## BaPtP2 (space group P2/m)
r2SCAN meta-GGA results
absorption of a small sphere in water (400 to 700 nm): 12 μm²/μm³
absorption of a small sphere in water (700 to 1350 nm): 2.2 μm²/μm³

## Hf6N5 (space group C2/m)
r2SCAN meta-GGA results
absorption of a small sphere in water (400 to 700 nm): 18 μm²/μm³
absorption of a small sphere in water (700 to 1350 nm): 4.1 μm²/μm³

## tetragonal Lu4AsS3 (space group I4/mmm)
r2SCAN meta-GGA results
absorption of a small sphere in water (400 to 700 nm): 41 μm²/μm³
absorption of a small sphere in water (700 to 1350 nm): 5.0 μm²/μm³

## tetragonal YCuPH (space group P4/nmm)
r2SCAN meta-GGA results
absorption of a small sphere in water (400 to 700 nm): 13 μm²/μm³
absorption of a small sphere in water (700 to 1350 nm): 2.5 μm²/μm³